Al3Rh2Ru (P4/mmm, no. 123) by r²SCAN+rVV10+SOC → average DOS within approximately ±0.4 eV of the Fermi level 0.275 states/eV per atom
δ-Pd2Al3 (P-3m1), Be substituting for Pd, 1 in 18 by DFT (LDA) → average DOS within approximately ±0.4 eV of the Fermi level 0.234 states/eV per atom
Zr5Hf2C3N4 (Cm, no. 8), neutral N monovacancy (site 4 of 4), 42-atom cell by DFT (PBEsol) → average DOS within approximately ±0.4 eV of the Fermi level 0.227 states/eV per atom
Sn2CuAg8 (C2/m, no. 12) by WC → average DOS within approximately ±0.4 eV of the Fermi level 0.281 states/eV per atom
Ni2Ir7Y3 (C2/m, no. 12) by HISS → average DOS within approximately ±0.4 eV of the Fermi level 0.551 states/eV per atom
Zr4C2NO (R-3m, no. 166) by DFT (LDA) → average DOS within approximately ±0.4 eV of the Fermi level 0.308 states/eV per atom
SnTe3 (P4/mmm, no. 123), In on the Sn site, 1 in 8 by hybrid DFT (HSE06) → average DOS within approximately ±0.4 eV of the Fermi level 0.430 states/eV per atom
Cu2Au5Mn (Pbam, no. 55), neutral Cu-on-Au antisite (site 3 of 3), 32-atom cell by DFT (r2SCAN) → average DOS within approximately ±0.4 eV of the Fermi level 0.302 states/eV per atom, spin polarization around the Fermi energy -12.75 %, net spin magnetic moment per cell 17.87 μ_B, maximum site-projected spin moment 4.305 μ_B
gamma-MoC (P-6m2, no. 187), B on the C site, 1 in 18 by r²SCAN+SOC → average DOS within approximately ±0.4 eV of the Fermi level 0.250 states/eV per atom
Ti3Ge (Pm-3n) by DFT (PBEsol) → average DOS within approximately ±0.4 eV of the Fermi level 1.395 states/eV per atom
Mo3W2Ta2P7 (P3m1, no. 156) by optB86b-vdW (remark: doubtful) → average DOS within approximately ±0.4 eV of the Fermi level 0.369 states/eV per atom
Ti2LaBaN5 (P4/mmm, no. 123) by TASK → average DOS within approximately ±0.4 eV of the Fermi level 0.472 states/eV per atom
Ta4NbW11 (P-4m2) by AM05 → average DOS within approximately ±0.4 eV of the Fermi level 0.479 states/eV per atom
Ga3B5N4As4 (Cm), neutral Ga-on-As antisite (site 4 of 4), 32-atom cell by r²SCAN+rVV10 → average DOS within approximately ±0.4 eV of the Fermi level 0.054 states/eV per atom
ZrHf2C3 (P-3m1, no. 164) by TM → average DOS within approximately ±0.4 eV of the Fermi level 0.149 states/eV per atom
Al5CoTa (P4/mmm, no. 123), Pd on the Co site, 1 in 4 by SG4 → average DOS within approximately ±0.4 eV of the Fermi level 0.496 states/eV per atom
SnPd6Cr (P4/mmm, no. 123), neutral Sn monovacancy, 32-atom cell by BEEF-vdW → average DOS within approximately ±0.4 eV of the Fermi level 1.062 states/eV per atom, spin polarization around the Fermi energy 37.38 %, net spin magnetic moment per cell 12.12 μ_B, maximum site-projected spin moment 3.164 μ_B
PtTiSe3Te (P3m1, no. 156), Rh on the Pt site, 1 in 4 by r²SCAN+D3(BJ) → average DOS within approximately ±0.4 eV of the Fermi level 0.473 states/eV per atom
Zr3AlN2 (P63/mmc), Sn substituting for Zr (6-fold site), 1 in 24 by optPBE-vdW (remark: doubtful: the cell's symmetry or starting geometry may have kept it from a lower structure) → average DOS within approximately ±0.4 eV of the Fermi level 0.460 states/eV per atom
Mn2TaGe (P4/mmm, no. 123), Ga on the Ge site, 25% Ga by HISS (remark: doubtful: the cells may be in different spin or electronic states, so their differences needn't come from the stated change) → average DOS within approximately ±0.4 eV of the Fermi level 0.278 states/eV per atom, spin polarization around the Fermi energy 39.22 %, net spin magnetic moment per cell 19.6 μ_B, maximum site-projected spin moment 3.326 μ_B
rock-salt ZrN by DFT (PBEsol) → average DOS within approximately ±0.4 eV of the Fermi level 0.322 states/eV per atom
Ag4Zn (C2/m) by N12 → average DOS within approximately ±0.4 eV of the Fermi level 0.262 states/eV per atom
PdIr9W2 (P4/mmm, no. 123), neutral Ir-on-W antisite, 48-atom cell by DFT (PBEsol) → average DOS within approximately ±0.4 eV of the Fermi level 0.729 states/eV per atom
Sn3Cu2AuPd6 (Pmmm, no. 47), neutral Cu-on-Sn antisite (next to 2 Au, 2 Cu and 8 Pd), 24-atom cell by hybrid DFT (HSE06) → average DOS within approximately ±0.4 eV of the Fermi level 0.260 states/eV per atom